Calculated properties

r2SCAN meta-GGA gives Li2SiO3 (lithium metasilicate) [#36] (remark: signs depend on the cell's orientation) a Pockels coefficient (r33) of 2.15 pm/V, a Pockels coefficient (r42) of -0.51 pm/V, a Pockels coefficient (r23) of -0.24 pm/V, a Pockels coefficient (r51) of -0.23 pm/V and a Pockels coefficient (r13) of -0.03 pm/V.

r2SCAN meta-GGA predicts that Zn3GaAlSe6 [R3] (remark: signs depend on the cell's orientation) has a Pockels coefficient (r33) of -3.51 pm/V, a Pockels coefficient (r51) of 1.20 pm/V, a Pockels coefficient (r13) of 1.10 pm/V, a Pockels coefficient (r22) of -0.33 pm/V, a Pockels coefficient (r41) of 0.12 pm/V and a Pockels coefficient (r11) of 0.05 pm/V.

r²SCAN and r²SCAN+rVV10 gives NbSeO5 [#1] (remark: signs depend on the cell's orientation) a Pockels coefficient (r13) of 7.54 pm/V, a Pockels coefficient (r23) of 6.96 pm/V, a Pockels coefficient (r51) of 4.81 pm/V, a Pockels coefficient (r52) of 4.52 pm/V, a Pockels coefficient (r12) of 4.44 pm/V and a Pockels coefficient (r11) of 3.92 pm/V.

r²SCAN and r²SCAN+rVV10 gives BaTe3 (barium tritelluride) [#113] (remark: signs depend on the cell's orientation) a Pockels coefficient (r63) of 6.02 pm/V and a Pockels coefficient (r41) of 1.93 pm/V.